{"formula": "H-terminated Si(110) (apart from the reaction site)", "case": "band of the rock of SiH3 bonded to Si (mixed with the motion of the slab's own bonds; 2 modes per cell) at the reacting site after the step SiH3Cl(g) → SiH3* + Cl* (at two bonded surface atoms (bare Si and bare Si)), 1.3 nm² supercell", "xc": "rev-vdW-DF2", "remark": "not checked against measurements; the product may have lower forms", "out-of-plane IR intensity per cell [km/mol]": 3.3}
{"formula": "amorphous SiO2 with 4.1 OH per nm²", "case": "band of the antisymmetric Si-O stretch of O bonded to two Si (one mode per cell) at the reacting site after the step O-H* + Si(nPr)(OMe)3 → O-Si(nPr)(OMe)2* + MeOH, 1.5 nm² cell", "xc": "r2SCAN+rVV10", "remark": "not checked against measurements; one small patch, and a learned potential made the glass; the product may have lower forms", "out-of-plane IR intensity per cell [km/mol]": 160}
{"formula": "(0001) face of beta-Si₃N₄ carrying 6.0 NH₂ sites and 6.0 NH sites per nm²", "case": "band of the wag of SiH2 bonded to I and N (one mode per cell) at the reacting site after the step N-H* + SiH2I2 → N-SiH2I* + HI, 1.5 nm² supercell", "xc": "rev-vdW-DF2", "remark": "not checked against measurements; the product may have lower forms", "out-of-plane IR intensity per cell [km/mol]": 27}
{"formula": "(0001)-oriented α-Al₂O₃ with a hydroxylated surface (15.3 bridging OH sites/nm²)", "case": "band of the antisymmetric Mo-F stretch of F bonded to Mo (mixed with the Mo-O stretch of OH bonded to Mo; bend of OH bonded to two Al; the higher in wavenumber of 2 such; one mode per cell) at the reacting site after the step O-MoF5* + H2O → O-MoF4(OH)* + HF (earlier: MoF6 binds at O-H and loses F as HF), 1.4 nm² supercell", "xc": "DFT-PBEsol", "remark": "not checked against measurements; the product may have lower forms; less sure, as it couples to atoms that were held; rough, from few k-points", "IR band intensity per simulation cell (sum over both field directions parallel to the surface) [km/mol]": 250}